First-principles data

formula	system	functional	remark	result
homoepitaxial Ir adatom on fcc Ir(311)	in a larger cell of 165 sites, ideal cut	r²SCAN	not checked against measurements; uses lower magnetic states in which it wasn't relaxed	formation energy relative to the bulk 0.41 eV
RuO(C2H5)F3 on the (0001) surface of ruthenium	-	optB88-vdW//rev-vdW-DF2	the same calculation in rev-vdW-DF2 missed its lab check	formation energy w.r.t. Ru(s) + CH4(g) + HF(g) + H2O(g) + H2(g) 0.67 eV